{"formula": "trigonal Ba3Nb2SnO9", "sg": "P-3m1", "case": "+2% biaxial strain in the (10-10) plane, other dimensions held", "xc": "PBEsol", "calculated bandgap [eV]": 0.00}
{"formula": "hexagonal La6InPb2", "sg": "P-62m", "xc": "PBEsol", "C33 [GPa]": 48.24, "C44 [GPa]": 14.88, "Hill-averaged Poisson ratio": 0.369, "aggregate compressional wave velocity VP [km s⁻¹]": 2.881, "transverse acoustic velocity vT in polycrystalline form [km s⁻¹]": 1.312, "θD from elastic constants [K]": 137.8}